Computed values

[hybrid DFT (HSE06)] trigonal Pd2Pt (P-3m1, no. 164), +3% (0001) biaxial strain: wavenumber of the lowest-lying optical phonon at the Brillouin zone centre (negative if imaginary) = 90.05 cm⁻¹
[hybrid DFT (HSE06)] tetragonal Hf5Hg (P4/mmm, no. 123): wavenumber of the lowest-lying optical phonon at the Brillouin zone centre (negative if imaginary) = 62.12 cm⁻¹
[PET-OMat-S (machine-learned potential)] hexagonal As2AuBa2Ni (P-6m2, no. 187): wavenumber of the lowest-lying optical phonon at the Brillouin zone centre (negative if imaginary) = 53.06 cm⁻¹
[DFT-PBEsol] orthorhombic GePd4 (Cmmm, no. 65): wavenumber of the lowest-lying optical phonon at the Brillouin zone centre (negative if imaginary) = 106.0 cm⁻¹
[PET-OMAD-S (machine-learned potential)] SrPt3Ga4 (P4/mmm): wavenumber of the lowest-lying optical phonon at the Brillouin zone centre (negative if imaginary) = 54.47 cm⁻¹
[PET-OMAD-S (machine-learned potential)] AgCu5 (P4/mmm), -1.5% uniaxial strain along [110]: wavenumber of the lowest-lying optical phonon at the Brillouin zone centre (negative if imaginary) = 77.27 cm⁻¹
[DFT-PBEsol] CaCuO2 (P4/mmm): wavenumber of the lowest-lying optical phonon at the Brillouin zone centre (negative if imaginary) = 121.5 cm⁻¹
[MACE-MPA-0 (machine-learned potential)] tetragonal Au2MgMnN2Ni4 (I4/mmm, no. 139) (remark: not the ground state): wavenumber of the lowest-lying optical phonon at the Brillouin zone centre (negative if imaginary) = 57.14 cm⁻¹
[DFT (r2SCAN)] tetragonal C2SiTi (P-4m2, no. 115), +1% axial strain in the [001] direction: wavenumber of the lowest-lying optical phonon at the Brillouin zone centre (negative if imaginary) = 146.2 cm⁻¹
[DFT (r2SCAN)] cubic pyrochlore Ca2O7Ta2: wavenumber of the lowest-lying optical phonon at the Brillouin zone centre (negative if imaginary) = 52.94 cm⁻¹, ⟨ε_∞⟩ = 4.481, directionally averaged long-wavelength refractive index = 2.117, birefringence Δn (n_e − n_o) = 0.000
[DFT-PBEsol] tetragonal NbO4Sc (I4_1/a, no. 88): wavenumber of the lowest-lying optical phonon at the Brillouin zone centre (negative if imaginary) = 102.7 cm⁻¹, ⟨ε_∞⟩ = 5.737, directionally averaged long-wavelength refractive index = 2.395, birefringence Δn (n_e − n_o) = -0.132
[r2SCAN+D3(BJ)] cubic CaF6Rb2Zn (Fm-3m, no. 225): wavenumber of the lowest-lying optical phonon at the Brillouin zone centre (negative if imaginary) = 73.75 cm⁻¹, ⟨ε_∞⟩ = 2.222, directionally averaged long-wavelength refractive index = 1.491, birefringence Δn (n_e − n_o) = 0.000
[PET-OMat-S (machine-learned potential)] rhombohedral CMoNNb (R3m, no. 160): wavenumber of the lowest-lying optical phonon at the Brillouin zone centre (negative if imaginary) = 161.1 cm⁻¹
[DFT (r2SCAN)] orthorhombic MgTe (Pmmn, no. 59): wavenumber of the lowest-lying optical phonon at the Brillouin zone centre (negative if imaginary) = 29.87 cm⁻¹, mean phonon thermal conductivity κ_ph at a temperature of 300 K = 3.578 W m-1 K-1, isotropic average of the lattice thermal conductivity tensor at 300 K in the absence of isotopic disorder = 3.675 W m-1 K-1
[r2SCAN+rVV10] SnZr3STe7 (P3m1): wavenumber of the lowest-lying optical phonon at the Brillouin zone centre (negative if imaginary) = 13.92 cm⁻¹
[DFT-PBEsol] cubic Co4N (Pm-3m, no. 221), +1.5% (111) biaxial strain: wavenumber of the lowest-lying optical phonon at the Brillouin zone centre (negative if imaginary) = 97.18 cm⁻¹